First-principles data

ZrTiSi2 [P21/m], -1.5% biaxial strain in the (100) plane; DFT-PBE; average DOS within approximately ±0.2 eV of the Fermi level: 0.298 states/eV per atom